First-principles data

RbZnSbCl₆ [P312, no. 149] / HSE / calculated band gap: 4.2 eV
Hg₃ZnSeS₂Te [Cm, no. 8] / PET-OMAD-S (machine-learned potential) / E_f: -0.3 eV per atom
Sn₂Ge₄SiC [Fmm2, no. 42], +1.6% uniaxial strain along [001] / r²SCAN / maximum first-shell bond length around carbon: 2.238 angstrom / strain averaged over the two transverse directions: -0.436 %
Sc₂TaC₂ [C2/c, no. 15] / HSE / calculated band gap: 0.0 eV